Computed values

CB electrons in zincospiroffite (Zn2Te3O8) was studied in r2SCAN + SOC, where its S (300 K, doping 1e+18 cm⁻³) equals -686 uV/K, its S (300 K, doping 1e+19 cm⁻³) equals -488 uV/K, its S (300 K, doping 1e+20 cm⁻³) equals -290 uV/K and its S (300 K, doping 1e+21 cm⁻³) equals -94 uV/K. Within r2SCAN, NiAs-type CrTe (remark: without LO-TO splitting) is found to have a maximum zone-center phonon frequency (no LO-TO splitting) of 204 1/cm. Within r2SCAN + SOC, p-type transport in ordered Cd0.5Zn0.5S in I-42d, #122 is found to have a maximum S²σ/τ at room temperature of 17 ×10¹⁰ W/(m K² s), a maximum S²σ/τ at 600 K of 47 ×10¹⁰ W/(m K² s) and a maximum S²σ/τ at 900 K of 80 ×10¹⁰ W/(m K² s). Within r2SCAN, Ca4PdO6 in R-3c, #167 (at T = 600 K) is found to have a cubic force at classical thermal amplitudes (% of harmonic) of 22, a percent 4-phonon contribution to τ⁻¹ of heat-carrying phonons of 16 and an off-diagonal contribution to lattice thermal conductivity in percent of 31. Within r2SCAN+rVV10, C10H8MnN6O4S2 in P-1, #2 is found to have a Mn-projected mean phonon frequency of 193 1/cm, a C-projected mean phonon frequency of 839 1/cm, an O-projected mean phonon frequency of 457 1/cm, a N-projected mean phonon frequency of 749 1/cm, a H-projected mean phonon frequency of 1665 1/cm and a S-projected mean phonon frequency of 218 1/cm. Within r2SCAN + SOC, CB electrons in russellite Bi2WO6 is found to have a S (300 K, doping 1e+18 cm⁻³) of -543 uV/K, a S (300 K, doping 1e+19 cm⁻³) of -346 uV/K, a S (300 K, doping 1e+20 cm⁻³) of -160 uV/K and a S (300 K, doping 1e+21 cm⁻³) of -37 uV/K. Within r2SCAN + SOC, CB electrons in CaLaCuSe2S in Cmcm, #63 is found to have a S (300 K, doping 1e+18 cm⁻³) of -481 uV/K, a S (300 K, doping 1e+19 cm⁻³) of -285 uV/K, a S (300 K, doping 1e+20 cm⁻³) of -111 uV/K and a S (300 K, doping 1e+21 cm⁻³) of -26 uV/K. triclinic CaSi2O5 was studied in r2SCAN, where its frequency of the highest polar LO mode equals 1085 1/cm. Within r2SCAN+rVV10 and r2SCAN, ZnGa2Te3Se in P1, #1 (remark: signs depend on the cell's orientation) is found to have a piezoelectric polarisation per unit strain, e11 of -0.02 C m⁻², a piezoelectric polarisation per unit strain, e12 of 0.00 C m⁻², a piezoelectric polarisation per unit strain, e13 of 0.00 C m⁻², a piezoelectric polarisation per unit strain, e14 of -0.04 C m⁻², a piezoelectric polarisation per unit strain, e15 of -0.07 C m⁻² and a piezoelectric polarisation per unit strain, e16 of 0.00 C m⁻². Within r2SCAN + SOC, Cu2CdGeTe2S2 in C2, #5 (remark: The undoped crystal's own electrons and holes change the coefficient by 10 μV/K or more up to 10¹⁸ per cm³ at 600 K and up to 10¹⁹ at 900 K, and the second set's often at heavier doping and lower temperature too. Those values, of which some even have their sign reversed, hang on the gap, and on giving electrons and holes the same relaxation time. r2SCAN usually makes a gap too narrow. HSE06 gives these bands a gap of 0.97 eV) is found to have a Seebeck coefficient along the most conductive principal axis at room temperature without doping of -266 uV/K, a Seebeck coefficient along the most conductive principal axis at 600 K without doping of -191 uV/K, a Seebeck coefficient along the most conductive principal axis at 900 K without doping of -152 uV/K, a zero-doping Seebeck coefficient at room temperature in the second most conductive principal direction of -434 uV/K, a zero-doping Seebeck coefficient at 600 K in the second most conductive principal direction of -214 uV/K and a zero-doping Seebeck coefficient at 900 K in the second most conductive principal direction of -137 uV/K. orthorhombic TiNiSi in Pnma, #62 was studied in HSE06 + SOC, where its ratio of electrical conductivity to relaxation time at room temperature without doping equals 21 ×10¹⁸ per Ω m s, its ratio of electrical conductivity to relaxation time at 600 K without doping equals 26 ×10¹⁸ per Ω m s and its ratio of electrical conductivity to relaxation time at 900 K without doping equals 32 ×10¹⁸ per Ω m s. Within r2SCAN + SOC, CB electrons in LiDyS2 in R-3m, #166 is found to have a S (900 K, doping 1e+18 cm⁻³) of -660 uV/K, a S (900 K, doping 1e+19 cm⁻³) of -462 uV/K, a S (900 K, doping 1e+20 cm⁻³) of -268 uV/K and a S (900 K, doping 1e+21 cm⁻³) of -104 uV/K.